Simulation summary

Calculations on a C_As center in gallium arsenide GaAs (charge state -1) with r2SCAN yield a shortest C–Ga distance around C (×4) of 2.05 Å and a C–Ga bond-stretching force constant (4 nearest Ga neighbours) of 7.0 eV/Å².